crystal	case	functional	remark	result
reaction Al(C2H5)2(Cp)* → Al(C2H5)2* + (Cp)* on Al-terminated D023-ZrAl3(110)	-	rev-vdW-DF2	a reactant or product has no intact minimum	length of the breaking Al-C bond in the transition state 2.62 angstrom; absolute value of the transition-state imaginary frequency, frozen slab 72 cm⁻¹; Q_ads^TS (Bader, net) -0.72 e; E_ZPE(TS) − E_ZPE(IS) -0.01 eV
reaction Al(Me-amd)(C2H5)* → Al(Me-amd)* + C2H5* on Al/Cu-terminated η2-CuAl(001) (axes b < c < a)	Me-amd: N,N'-dimethylacetamidinate	rev-vdW-DF2	a much lower path may exist	length of the breaking Al-C bond in the transition state 2.90 angstrom; absolute value of the transition-state imaginary frequency, frozen slab 55 cm⁻¹; Q_ads^TS (Bader, net) 0.18 e; E_ZPE(TS) − E_ZPE(IS) -0.04 eV
the reaction Ni(tmeda)Cl* + Al(CH3)2Cl2* → Ni(tmeda)(CH3)Cl* + Al(CH3)Cl2* on Al-terminated Ni2Al3(10-11)	tmeda: tetramethylethylenediamine	rev-vdW-DF2	the barrier may be far too high, as the path may not begin at the reactant's lowest pose; further bonds break past the saddle	length of the breaking Al-C bond in the transition state 2.50 angstrom; forming Ni-C bond distance at the TS 2.68 angstrom; absolute value of the transition-state imaginary frequency, frozen slab 144 cm⁻¹; Q_ads^TS (Bader, net) -3.95 e; E_ZPE(TS) − E_ZPE(IS) -0.04 eV